Simulation summary

| Formula | Case | Functional | Remark | Result |
|---|---|---|---|---|
| gas-phase reaction Ti(NMe2) → Ti + NMe2 | - | a collision-limit estimate on ωB97M-V//PBE0-D3(BJ) | not checked against measurements; a ground state's spin is unsure | log10 of an upper bound on the high-pressure rate constant in s⁻¹ at 200 °C -12.1; log10 of an upper bound on the high-pressure rate constant in s⁻¹ at 300 °C -7.1; log10 of an upper bound on the high-pressure rate constant in s⁻¹ at 400 °C -3.5 |
| monoclinic Ga2O3 | N_O-V_Ga pair, charge +4, at a 4-fold site of Ga and a 4-fold site of O, C1 but nearly Cs symmetry | HSE06 at r2SCAN's lattice | - | average distance between the defect N atom and 3 neighboring O atoms 1.242 Å |
| CH3NCCH adsorbed on Al/Co-terminated CoAl(110) | - | optB88-vdW//rev-vdW-DF2 | the same calculation in rev-vdW-DF2 missed its lab check | formation energy w.r.t. CH4(g) + NH3(g) + H2(g) 3.30 eV |
| amorphous AlF3 model | reaction Al(CH3)3* → Al vacancy + Al(CH3)3(g) at a top Al atom (originally bonded to 5 F), 1.39 nm² cell | HSE06-D3(BJ)//r2SCAN+rVV10 | not checked against measurements; a state may be metastable; one site of one small amorphous model | desorption energy (E_des) of the etch product 2.03 eV |
| gas-phase reaction InEt3 → InEt2 + Et | - | r2SCAN-D4//PBE0-D3(BJ) | not checked against measurements | DH_298 (bond dissociation enthalpy) 208.2 kJ/mol |
| non-crystalline In-Ga oxide of metal composition In:Ga = 3:1 | O atom (bonded to 2 In and 1 Ga; 3.58 Å from the defect) at interstitial H (charge +1; as a hydroxyl; nearest metals In at 2.6 Å, In at 2.7 Å, In at 2.8 Å, In at 2.9 Å and In at 3.0 Å) | HSE06 on r2SCAN geometries | such values missed their lab check; a learned potential made the glass; includes a lasting rearrangement of the glass | ¹⁷O quadrupolar coupling constant C_Q 4.96 MHz |
| a-Si3N4 slab terminated by NH2 (4.3 nm⁻²) and NH (4.3 nm⁻²) | reaction N-H* + Ru(EtCp)2 → N-Ru(EtCp)* + EtCpH (Ru(EtCp)2 = bis(ethylcyclopentadienyl)ruthenium) at a full inhibitor layer of 2,2,6,6-tetramethyl-3,5-heptanedione (enol) (bound by Hthd + NH2* → C11H19O2* + NH3; 1.7 per nm²), less one molecule per cell,, 1.16 nm² cell, gas at 10 Pa | transition-state theory on HSE06-D3(BJ)//r2SCAN+rVV10 | not checked against measurements; its edge-sharing tetrahedra may be unusually reactive; one patch of a glass that a learned potential made; the reference layer relaxed to a lower form; the slab has a lower form; with estimated vibrations | log10 of the backward rate constant (s⁻¹) at 250 °C 7.7; −kB d ln k_des/d(1/T) of the gaseous product at 250 °C 1.49 eV; decadic logarithm of the rate constant for release of the gaseous product from the surface in s⁻¹ at 250 °C 4.1 |
| aqueous cleavage of the Si-N bond of Si(OH)3-NHSiH3 (a cluster model of silicon nitride) by NH2OH (by its O) | 3 further explicit waters, etchant at 1 mol/L, associative path | r2SCAN-D4/SMD//B3LYP-D4 | this method missed its lab check; the change with temperature is unreliable; ωB97M-V's Si-N barriers are far below those from measured etch rates | log10 of the Eyring rate constant per bond (s⁻¹) at 80 °C and 1 M etchant 1.0 |